ZrGeO3 [R-3, No. 148]; r2SCAN+U+rVV10; mean atomic volume 15.6 A^3/atom
Ag2InGaO4 [P2/m]; DFT-HSE06; mean atomic volume 13.4 A^3/atom
CdPo [F-43m, No. 216]; DFT-HSE06; calculated direct band gap 0.18 eV; calculated band gap in the presence of spin-orbit coupling 0.00 eV
W3TeO12 [P1, No. 1], temperature: 300, mass of: O, mass: 48.0; Boltzmann equation in r2SCAN+U, with O's mass set to 48; average lattice thermal conductivity at room temperature (BTE, r2SCAN+U) with the atomic mass of one element changed 6.17 W/m-K; largest eigenvalue of the κ_l tensor at room temperature (Peierls–Boltzmann equation, r2SCAN+U, mass of one species rescaled) 6.98 W/m-K; lattice thermal conductivity along the least conductive direction at room temperature (BTE, r2SCAN+U, atomic mass of one element modified) 5.49 W/m-K; max/min anisotropy of κ_lat at room temperature from the r2SCAN+U phonon BTE with mass substitution on one element 1.27; directionally averaged lattice thermal conductivity of the isotopically pure crystal at room temperature from the Boltzmann transport equation using r²SCAN+U, with an altered atomic mass for one element 6.19 W/m-K; mean phonon Γ/ω at room temperature (r2SCAN+U BTE, atomic mass of one species altered) 1.54 %